Calculated properties

yttrium orthoaluminate (YAlO3) in #74 | DFT-r2SCAN | conduction-band effective mass: 0.77 mₑ
Al3InO6 in #12 | r²SCAN+D3(BJ) | conduction-band effective mass: 0.39 mₑ
SrTl2O2 in #166 | rVV10 | conduction-band effective mass: 0.24 mₑ
AgCuAl2S4 in I-42m | DFT-HSE06 | conduction-band effective mass: 0.25 mₑ
BeAg2SnS4 in #121 | HISS | conduction-band effective mass: 0.25 mₑ
Ba3CaSe4 in #65 | HLE17 (remark: doubtful) | conduction-band effective mass: 0.53 mₑ
Ge6SnSe8 in R-3, sheet, 1 layer | DFT-r2SCAN | conduction-band effective mass: 0.38 mₑ
TlTaF6 in #225 | DFT-PBEsol | conduction-band effective mass: 2.99 mₑ
Cd3HgS3Se in #8 | DFT-PBEsol | conduction-band effective mass: 0.06 mₑ
Li2HPS4 in #1 | SG4 (remark: doubtful) | conduction-band effective mass: 1.32 mₑ
SnB2O3F2 in #157 | optB86b-vdW | conduction-band effective mass: 1.12 mₑ
Mg2Ga2S5 in P-3m1 | HISS | conduction-band effective mass: 0.25 mₑ
Li2PdI6 in P-31m | rev-vdW-DF2 (remark: doubtful) | conduction-band effective mass: 1.79 mₑ
BaBrI in #189 | DFT-PBEsol | conduction-band effective mass: 0.56 mₑ
Ag2InGaGeO6 in #5 | WC | conduction-band effective mass: 0.38 mₑ
W2S3Te in #12, 2D sheet, 3-layer stack | HSE06+D3(BJ) | conduction-band effective mass: 0.51 mₑ
Ca2VO4 in #55 | r²SCAN+D3(BJ)-ATM (remark: doubtful) | conduction-band effective mass: 4.41 mₑ
Cu2SiSeTe2 in #36 | DFT-r2SCAN | conduction-band effective mass: 0.44 mₑ
Na2ScSbSe4 in #10 | DFT-r2SCAN (remark: doubtful) | conduction-band effective mass: 0.35 mₑ
Co3RhAs4P4 in #1 | DFT-r2SCAN | conduction-band effective mass: 0.97 mₑ
InAl4Sb5 in #44 | DFT-PBEsol (remark: doubtful) | conduction-band effective mass: 0.07 mₑ
Mg5S4Te in #87 | DFT-PBEsol (remark: doubtful) | conduction-band effective mass: 0.31 mₑ
K2PbSeTe in #11 | r²SCAN+rVV10+SOC | conduction-band effective mass: 0.43 mₑ
W2SeTe3 in #10, 2D sheet, 1-layer slab | DFT-HSE06 | conduction-band effective mass: 0.33 mₑ
Fr3K2AgP2 in #166 | DFT-r2SCAN | conduction-band effective mass: 0.19 mₑ
SnZrBr6 in #12, 2D sheet, 2-layer stack | GLLB-SC (remark: doubtful) | conduction-band effective mass: 0.83 mₑ
InAlGa2P3Sb in #6 | GAM | conduction-band effective mass: 0.12 mₑ
SnPb5S3Te2Se in Cm | mBJ (remark: doubtful) | conduction-band effective mass: 0.21 mₑ
RbK4F5 in #12 | DFT-r2SCAN | conduction-band effective mass: 0.53 mₑ
Ca3HfTi2Ir3Ga3 in #44 | r²SCAN+SOC (remark: doubtful) | conduction-band effective mass: 0.95 mₑ
AlPSiS in #156 | r²SCAN+D3(BJ)-ATM | conduction-band effective mass: 0.54 mₑ
YScAlN3 in Cm | DFT-r2SCAN | conduction-band effective mass: 0.35 mₑ